Simulation summary

crystal	case	theory	shortest Si-C distance (center to ligand) [Å]	longest Si-C distance (center to ligand) [Å]	Si-H distance (center to ligand) [Å]	Cp-Si-H angle [degrees]	H-Si-H angle [degrees]
gaseous SiCpH2⁻	singlet, anion of: (cyclopentadienyl)dihydridosilicon	ωB97X-D3(BJ)	2.071	3.575	1.547	109	93